DFT results

rhombohedral Sc<sub>2</sub>Se<sub>3</sub> in #166 / DFT (LDA) / hole mass (harmonic mean over directions): 0.668 m_e
trigonal InGa<sub>3</sub>Se<sub>3</sub>S in #156, biaxially strained by +2% in the (0001) plane / DFT-PBEsol (remark: doubtful: the gap is so narrow that the bands may be inverted) / hole mass (harmonic mean over directions): 0.152 m_e
NaMgBO3 in C2/c / PBE+D3(BJ) / hole mass (harmonic mean over directions): 1.606 m_e
Al<sub>5</sub>InTe<sub>3</sub>Se<sub>3</sub>, isolated sheet, +4% equibiaxial in-plane strain / DFT-PBEsol / hole mass (harmonic mean over directions): 1.965 m_e / energy relative to the unstrained cell: 24.07 meV/atom / mean in-plane stress, positive in tension: 2.665 N/m
monoclinic ScGa<sub>2</sub>BN<sub>4</sub> in #6 / DFT-PBE (remark: doubtful) / hole mass (harmonic mean over directions): 1.930 m_e
AgCuS in Pnma, +1.5% uniaxial strain along [010], other dimensions held / DFT-PBE / hole mass (harmonic mean over directions): 0.545 m_e / energy relative to the unstrained cell: 1.352 meV/atom / uniaxial stress, positive in tension: 1.720 GPa
orthorhombic SiO<sub>2</sub> in #46, biaxially strained by +1% in the (001) plane / DFT-PBEsol (remark: doubtful) / hole mass (harmonic mean over directions): 3.594 m_e
BaO2 in Pnma, at 4.5 GPa / LAK (remark: doubtful) / hole mass (harmonic mean over directions): 2.448 m_e
orthorhombic Hf<sub>2</sub>ZrTiO<sub>8</sub> in #35, ε_[100] = -3%, uniaxial / DFT-PBE / hole mass (harmonic mean over directions): 2.003 m_e / uniaxial stress, positive in tension: -11.49 GPa
orthorhombic MgSiO<sub>3</sub> perovskite, ε_[100] = -0.75%, uniaxial / DFT (LDA) / hole mass (harmonic mean over directions): 1.423 m_e / energy relative to the unstrained cell: 0.697 meV/atom / uniaxial stress, positive in tension: -3.343 GPa
orthorhombic SnBr<sub>2</sub> in #62 / rev-vdW-DF2 (remark: doubtful) / hole mass (harmonic mean over directions): 0.860 m_e
MoSe<sub>2</sub>, isolated sheet, +0.75% equibiaxial in-plane strain / DFT-r2SCAN / hole mass (harmonic mean over directions): 0.574 m_e / energy relative to the unstrained cell: 1.442 meV/atom / mean in-plane stress, positive in tension: 1.069 N/m
tetragonal SnSrTi<sub>2</sub>O<sub>6</sub> in #99 / DFT-PBE (remark: doubtful) / hole mass (harmonic mean over directions): 0.751 m_e
AuScO2 in P63/mmc, +3% biaxial strain in the (0001) plane / RPBE / hole mass (harmonic mean over directions): 0.705 m_e
hexagonal WMoO<sub>4</sub> in #187 / DFT-PBE / hole mass (harmonic mean over directions): 0.503 m_e
rhombohedral MgZnSn<sub>2</sub>O<sub>6</sub> in #146, biaxially strained by +3.6% in the (0001) plane / DFT-PBEsol / hole mass (harmonic mean over directions): 1.929 m_e / mean in-plane stress, positive in tension: 11.53 GPa